First-principles data

Calculations on monoclinic CuCd$_{2}$F$_{8}$ (space group C2/m) with r²SCAN yield a m$_{e}$*[010] of 7.3 m_e, an electron mass 5° off the a-axis of 9.7 m_e and an electron effective mass at 5° from the normal to the ab plane of 31 m_e. Calculations on monoclinic TlPuCl$_{5}$ (space group C2/c) with r2SCAN+rVV10 yield an effective mass m$_{n}$* for electrons 2° away from the c axis of 11 m_e and a m$_{e}$*[010] of 36 m_e.